DFT results

Compound  Symmetry  Theory  Result
BeI4Li2  I-4  r²SCAN+rVV10  crystallographic density D_x 3.97 g/cm^3; energy above the lowest-energy combination of other phases 14 meV/atom; cohesive energy E_c 2.89 eV per atom
MgCdZn2Te4  I-4  r2SCAN  magnetic moment 0.00 μB per atom
La2SrTe4  I-42d  HSE06  atomic volume 33.1 Å^3/atom
SiTe  R3m  r²SCAN+rVV10  crystallographic density D_x 5.22 g/cm^3; energy above the lowest-energy combination of other phases 316 meV/atom; cohesive energy E_c 3.43 eV per atom